Computed values

With PBEsol, we obtain for a (001)-oriented film of Au1 Sn4 (thickness ~10 Å, Bi replacing the outermost Sn atoms) a mean distance to the nearest neighbour of 2.801 Å, a height between the outermost atoms of 8.582 Å and a distance from a replaced site to the nearest atom of the rest of the film of 2.798 Å.